First-principles data

Task: estimate the HISS result for missing N atom near the interface of a SiO₂ film on GaN(11̄00) (d = 1.8 Å from interface 2 into GaN, NN: 4 Ga) (remark: one site in one model; a metastable level in HSE06; the same calculation in HSE06 missed its lab check).
Answer: ε(0/-1) − E_VBM, GaN 3.63 eV

Q: What does HSE06 give for a Ga vacancy near the interface of Al2O3 on GaN(0001) (in GaN, 6.1 Å from interface 1 (GaN (0001), Ga face, against Al₂O₃), 4 N neighbours) (remark: one site in one model; a metastable level; the defect moves or rebonds away from this site; a broken-symmetry spin state; this method missed its lab check)?
A: The ε(+2/+1) − E_VBM, GaN is 0.96 eV, the distance below the GaN CBM of the Fermi level at which charge states +2 and +1 have equal formation energy is 2.25 eV, the trap energy ET − EV for the +2/+1 transition, with respect to the a-Al₂O₃ valence band is 1.33 eV and the trap depth below the conduction band of amorphous Al₂O₃, +2/+1 transition is 4.11 eV.

Q: What does HSE06 give for interstitial H near the Si₃N₄/GaN interfaces on both polar faces (Si₃N₄ side of interface 2 between N-polar GaN(0001̄) and amorphous Si₃N₄, depth 2.5 Å, coordinated by 1 N in the +1 charge state and 1 Si in the -1 state) (remark: one site in one model; a metastable level; the H stays a proton, with its electrons on the stack's own atoms; its depth differs with its charge; this method missed its lab check)?
A: The ε(0/-1) − E_VBM, GaN is 2.50 eV, the distance below the GaN CBM of the Fermi level at which charge states 0 and -1 have equal formation energy is 0.71 eV, the trap energy ET − EV for the 0/-1 transition, with respect to the a-Si₃N₄ valence band is 2.14 eV and the trap depth below the conduction band of amorphous Si₃N₄, 0/-1 transition is 2.30 eV.

Task: estimate the HSE06 result for an N vacancy with added H near the interface of pseudomorphic Al0.25Ga0.75N on GaN(0001) (1.6 Å into the GaN from interface 1, the Ga face, (0001), of GaN against Al0.25Ga0.75N) (remark: one site in one model; a metastable level; the passivant doesn't stay bonded at the defect; its depth differs with its charge; this method missed its lab check).
Answer: ε(+2/+1) − E_VBM, GaN 2.53 eV